## Pbcn CaNb2O6(100) on F-43m AlAs(110)
r2SCAN+rVV10 with HSE06 band edges results
valence band offset of CaNb2O6 with respect to AlAs: -1.52 eV
conduction band offset of CaNb2O6 with respect to AlAs: 1.79 eV

## HfO2(110) [Fm-3m]/NbRuSb(110) [F-43m] interface
r2SCAN+rVV10 results
interface separation energy: 1.96 J/m²
closest atomic contact across the interface: 1.96 Å
interface dipole potential step ΔV: -1.39 eV

## MgF2(100) [P42/mnm]/AlInP2(001) [P-4m2] [zincblende (100)] interface
r2SCAN+rVV10 results
interface separation energy: 0.237 J/m²
closest atomic contact across the interface: 2.45 Å
interface dipole potential step ΔV: -0.261 eV

## SrO(100) [Fm-3m]/AlInP2(001) [P-4m2] [zincblende (100)] interface
r2SCAN+rVV10 results
interface separation energy: 0.862 J/m²
closest atomic contact across the interface: 2.18 Å
interface dipole potential step ΔV: -2.41 eV

## Nb(110) [Im-3m]/Sc2O3(110) [Ia-3] interface
r2SCAN+rVV10 results
closest atomic contact across the interface: 2.06 Å
interface dipole potential step ΔV: 2.46 eV

## Li2O(111) [Fm-3m] deposited on CaCd2Sb2(0001) [P-3m1]
r2SCAN+rVV10 with HSE06 band edges results
valence band offset of Li2O with respect to CaCd2Sb2: -2.21 eV
conduction band offset of Li2O with respect to CaCd2Sb2: 3.88 eV

## In(110) [I4/mmm]/KPrTe2(0001) [R-3m] contact, fit 3
r2SCAN+rVV10 with HSE06 band edges results
remark: this method failed a lab check: a barrier's change between two metals on one substrate; 4f levels left out
electron barrier height: 0.596 eV
hole barrier height: 1.01 eV

## PaN in Fm-3m
r2SCAN meta-GGA results
theoretical E_gap: 0.00 eV

## Fd-3m LaRh2(110) on I-42d CuAlSe2(110)
r2SCAN+rVV10 with HSE06 band edges results
remark: this method failed a lab check: a barrier's change between two metals on one substrate
electron barrier height: 1.15 eV
hole barrier height: 1.16 eV

## Y2C(0001) [R-3m]/RhF3(0001) [R-3c] contact
r2SCAN+rVV10 with HSE06 band edges results
remark: this method failed a lab check: a barrier's change between two metals on one substrate
electron barrier height: 1.18 eV
hole barrier height: 2.02 eV

## RbSmO2(10-11) [R-3m]/Si(111) [Fd-3m] interface, fit 2
r2SCAN+rVV10 results
closest atomic contact across the interface: 1.69 Å

## Zn in the Ag matrix (T = 650 K)
r2SCAN meta-GGA results
intergranular segregation free energy: -0.164 eV
segregation energy at the most favorable site: -0.273 eV
ΔV per solute atom: -3.12 Å³